First-principles data

| compound | system | method | remark | E_seg,min (from a substitutional site in bulk HfO₂, negative if bound) [eV] |
|---|---|---|---|---|
| Si substituting for Hf at the (100) twin boundary in monoclinic HfO₂ | charge state 0, one solute atom per 1.10 nm² | HSE06 | not checked against measurements | -0.06 |